Computed values

- the gas-phase reaction MoCl5 + Si(OH)(OSiH3)3 → Mo(OSi(OSiH3)3)Cl4 + HCl, second reactant: a molecular model of a lone silanol; surface modeled: silica: PW6B95-D3(BJ)//ωB97X-D3(BJ) (remark: not checked against measurements) ΔH‡ (298 K, doublet path, vs. separated reactants) -10.1 kJ mol⁻¹
- the gas-phase reaction TiI4 + NH3 → TiI3(NH2) + HI: ωB97M(2)//PBE0-D3(BJ) (remark: not checked against measurements; the barrier from the reactants' complex may be much higher) single-step enthalpy barrier at 298 K from separated reactants 84.5 kJ mol⁻¹
- gas-phase reaction MoCp2 + Si(NH2)4 → MoH(NHSi(NH2)3)Cp2, second reactant: a molecular model of an amino group; surface modeled: silicon nitride: r2SCAN-D4//ωB97X-D3(BJ) (remark: not checked against measurements) activation enthalpy at 298 K relative to the separated reactants on the triplet surface 124.9 kJ mol⁻¹
- gas-phase reaction Ru(dmpd)2 + H2 → Ru(dmpd)H + Hdmpd, dmpd: 2,4-dimethylpentadienyl: ωB97M(2)//PBE0-D3(BJ) (remark: not checked against measurements; the saddle lies below the separated products; oxidative addition wasn't searched) single-step enthalpy barrier at 298 K from separated reactants 118.7 kJ mol⁻¹
- the gas-phase reaction Hf(nBu)(NMe2)3 → HfH(NMe2)3 + C4H8, C4H8: 1-butene: CCSD(T)//PBE0-D3(BJ) (remark: not checked against measurements) single-step enthalpy barrier at 298 K 132.9 kJ mol⁻¹
- gas-phase ligand exchange SiH3N(CH3)2 + AlH(CH3)2 → SiH4 + Al(N(CH3)2)(CH3)2: CCSD(T)//ωB97X-D3(BJ) (remark: not checked against measurements) ΔH‡(298 K) relative to separated reactants on the singlet surface -46.5 kJ mol⁻¹
- gas-phase reaction AlH2(CH3) → Al(CH3) + H2: PBE0-D3(BJ) (remark: the same calculation in ωB97M-V missed its lab check on main-group barriers) single-step activation enthalpy at 298 K 267.1 kJ mol⁻¹, single-step activation entropy at 298 K and 1 bar -9 J/(mol K)
- the gas-phase reaction Al(CH3CH(CH3)O)(CH3)2 + Si(OH)(OSiH3)3 → Al(CH3CH(CH3)O)(CH3)(OH) + Si(CH3)(OSiH3)3, second reactant: a molecular model of a lone silanol; surface modeled: silica: PBE0-D3(BJ)//ωB97X-D3(BJ) (remark: not checked against measurements) ΔH‡(298 K) relative to separated reactants on the singlet surface 12.8 kJ mol⁻¹
- gas-phase reaction HfI4 + Si(OOH)(OSiH3)3 → Hf(OOSi(OSiH3)3)I3 + HI, second reactant: a molecular model of a hydroperoxide; surface modeled: silica: PBE0-D3(BJ)//ωB97X-D3(BJ) (remark: not checked against measurements; another of the model's groups binds in the highest saddle, which may lie too low) ΔH‡(298 K) relative to separated reactants on the singlet surface -26.7 kJ mol⁻¹
- insertion channel of the gas-phase SiCl$_{2}$ + WOF$_{4}$ reaction leading to WO(SiCl$_{2}$F)F$_{3}$: PBE0-D3(BJ)//ωB97X-D3(BJ) (remark: the same calculation in ωB97M-V missed its lab check on activation energies) ΔH‡(298 K) relative to separated reactants on the singlet surface -20.7 kJ mol⁻¹
- the gas-phase reaction SiH2(NEt2)2 + NH3 → SiH2(NH2)(NEt2) + HNEt2: ωB97M(2)//PBE0-D3(BJ) (remark: not checked against measurements; the barrier from the reactants' complex may be much higher) single-step enthalpy barrier at 298 K from separated reactants 115.2 kJ mol⁻¹
- gas-phase reaction Al(CH3CH(CH3)O)(CH3)2 + Si(OOH)(OSiH3)3 → Al(OOSi(OSiH3)3)(CH3CH(CH3)O)(CH3) + CH4, second reactant: a molecular model of a hydroperoxide; surface modeled: silica: PW6B95-D3(BJ)//ωB97X-D3(BJ) (remark: not checked against measurements; another of the model's groups binds in the highest saddle, which may lie too low) ΔH‡(298 K) relative to separated reactants on the singlet surface -40.6 kJ mol⁻¹
- gas-phase reaction BH2I → BI + H2: ωB97M(2)//PBE0-D3(BJ) (remark: the same calculation in ωB97M-V missed its lab check on main-group barriers) single-step activation enthalpy at 298 K 369.1 kJ mol⁻¹
- gas-phase reaction Bi(OEt)3 + H2O → Bi(OH)(OEt)2 + EtOH: ωB97M-V//PBE0-D3(BJ) (remark: not checked against measurements; the barrier from the reactants' complex may be much higher) single-step enthalpy barrier at 298 K from separated reactants 13.8 kJ mol⁻¹, Gibbs free energy of activation at 298 K and 1 bar (one step, relative to separated reactants) 64 kJ mol⁻¹, Gibbs free energy of activation at 500 K and 1 bar (one step, relative to separated reactants) 98 kJ mol⁻¹, Gibbs free energy of activation at 700 K and 1 bar (one step, relative to separated reactants) 132 kJ mol⁻¹
- gas-phase formation of TaHI$_{4}$ and SiH$_{3}$SiH$_{2}$I from TaI$_{5}$ and Si$_{2}$H$_{6}$ via ligand exchange: ωB97M-V//ωB97X-D3(BJ) (remark: not checked against measurements) ΔH‡(298 K) relative to separated reactants on the singlet surface 56.2 kJ mol⁻¹
- gas-phase reaction ZnBr2 + H2O → ZnBr(OH) + HBr: ωB97M(2)//ωB97M-V (remark: not checked against measurements; the saddle lies below the separated products; the barrier from the reactants' complex may be much higher) single-step enthalpy barrier at 298 K from separated reactants 74.1 kJ mol⁻¹